crystal & case & theory & remark & E_a,app (from the gas-phase reactant) [eV] \\
\hline
reaction Ti(CH3CH(CH3)O)4* → Ti(CH3CH(CH3)O)3* + CH3CH(CH3)O* on Si-terminated C54-TiSi2(111) precovered with 7.7 CH3 per nm² & simulation cell of 1.82 nm² in the surface plane & r2SCAN+rVV10//rev-vdW-DF2 & the same calculation in rev-vdW-DF2 missed its lab check on clean surfaces' barriers; the surface itself rearranges; the layer rearranges into a higher form than its reference, and a lower one may exist; a lower path, on which other bonds change too, may exist & 1.95 \\